La-Rh-Ga compound LaRhGa in P4/nmm | PET-MAD-S 1.6 (machine-learned potential) | frequency of the lowest Γ-point optical mode (negative values denote imaginary frequencies) 76.45 1/cm
ordered CdS0.75Te0.125Se0.125 in Pm | SCAN | threshold energy for strong absorption (10 per micrometer) 2.838 eV | reflectivity at 589 nm 20.81 % | real part of the complex refractive index at 589 nm 2.652 | k (589 nm) 0.243 | real part of the complex refractive index at 193 nm 1.869 | k (193 nm) 1.778
Mn-Co compound MnCo8 in I4/mmm, (001) face, 6.9 Å film | HSE06 hybrid DFT (remark: doubtful: it includes the strain energy of another functional's geometry) | E_surf 1.66 J m⁻²
Rh-Pt-Ni-Ga compound RhPtNiGa in F-43m, Cu on the Pt site, 1 in 8 | r2SCAN meta-GGA | substitutional energy 0.42 eV
cobalt gallium germanide (Co5Ga4Ge) in P4/mmm, (101) face, 11.1 Å film | r2SCAN meta-GGA | net spin moment 0.43 μB per atom
Co2Cu2Al in I4/mmm, (101) surface, 8.2 Å film | DFT-LDA | net spin moment 0.38 μB per atom
MnNi3 in P63/mmc, (0001) surface, 6.1 Å film | PBEsol+DMFT | max. long-lived d moment (PM state) 3.789 μB | largest instantaneous d-shell magnetic moment 3.892 μB
tin zinc oxide (Sn2ZnO3) in Pmn2_1, nanosheet, 2 layers | HLE16 | m_h* (harmonic average over directions) 1.980 m_e
strontium lead telluride (Sr3PbTe4) in Pmmm, neutral H interstitial, 32-atom cell | BEEF-vdW | calculated energy gap between occupied and unoccupied states 0.488 eV
Ni-Al compound Ni7Al3 in C2/m, (010) face, 3.6 Å film | r2SCAN+rVV10 | density of states N(E) averaged over approximately E_F ± 0.2 eV 1.006 states/eV per atom
Pt3In in C2/m, neutral Pt vacancy (site 1 of 3), 32-atom cell, In-rich | DFT (PBEsol) | formation enthalpy 0.42 eV
Ir-Co compound Ir8Co in I4/mmm | HSE06 hybrid DFT | density of states N(E) averaged over approximately E_F ± 0.2 eV 0.741 states/eV per atom